We ran r2SCAN+rVV10 on rutile TiO2 with 2 Al for Ti and 1 O vacancy in 16 formula units (lowest arrangement found, (001) film at +2% biaxial strain, space group Cm) (remark: not checked against measurements; the rutile cell can't hold a distortion that may lower it) and found that its calculated electronic band gap is 2.36 eV.
When P on B's site in cubic BAs (F-43m) is calculated with DD-RSH-CAM (remark: unreliable, as a larger cell changes the relaxation energy greatly), the average phonon energy ⟨ħω⟩ for hole trapping at a defect of charge +1 is 44 meV.